Calculated properties

Formula & Space group & Theory & Result \\
\hline
HfIr$_2$B$_2$ & Cc, No. 9 & r2SCAN with the gap of HSE06, with independent particles & film k at 193 nm 2.29; Re(ñ) of the film at 193 nm 2.20; thickness giving an optical density (OD) of 3 at a wavelength of 193 nm 45 nm \\
zinc-blende manganese selenide & - & r2SCAN+rVV10 with the gap of HSE06, with independent particles & film k at 193 nm 1.04; Re(ñ) of the film at 193 nm 2.06 \\
BiGeSbO$_5$ & Cc, No. 9 & r2SCAN+rVV10 with the gap of HSE06, with independent particles & film k at 193 nm 1.04; Re(ñ) of the film at 193 nm 2.66 \\
LaOs$_2$B$_2$ & Fddd, No. 70 & r2SCAN, with independent particles & film k at 193 nm 1.90; Re(ñ) of the film at 193 nm 2.10; thickness giving an optical density (OD) of 3 at a wavelength of 193 nm 55 nm \\
Ca$_5$Ge$_2$N$_6$ & C2/m, No. 12 & r2SCAN with the gap of HSE06, with independent particles & film k at 193 nm 1.18; Re(ñ) of the film at 193 nm 2.35 \\
Mg$_3$Te$_2$Se & Imm2, No. 44 & r2SCAN+rVV10 with the gap of HSE06, with independent particles & film k at 193 nm 1.88; Re(ñ) of the film at 193 nm 2.12 \\
CdZn$_2$S$_3$ & Cc, No. 9 & r2SCAN with the gap of HSE06, with independent particles & film k at 193 nm 1.08; Re(ñ) of the film at 193 nm 3.14 \\
GaAlS$_3$ & Cc, No. 9 & r2SCAN with the gap of HSE06, with independent particles & film k at 193 nm 1.40; Re(ñ) of the film at 193 nm 2.94 \\
Re2IrAl3Ge2 & P4mm & r2SCAN, with independent particles & film k at 193 nm 2.92; Re(ñ) of the film at 193 nm 2.57; thickness giving an optical density (OD) of 3 at a wavelength of 193 nm 35 nm \\
SrBiO$_2$Br & Pnma, No. 62 & r2SCAN with the gap of HSE06, with independent particles & film k at 193 nm 1.30; Re(ñ) of the film at 193 nm 2.56 \\
ScWMoB$_6$ & Pbam, No. 55 & r2SCAN, with independent particles & film k at 193 nm 1.99; Re(ñ) of the film at 193 nm 2.22; thickness giving an optical density (OD) of 3 at a wavelength of 193 nm 52 nm \\
TiTaB$_2$ & Pmmm, No. 47 & r2SCAN, with independent particles & film k at 193 nm 2.19; Re(ñ) of the film at 193 nm 1.97; thickness giving an optical density (OD) of 3 at a wavelength of 193 nm 48 nm \\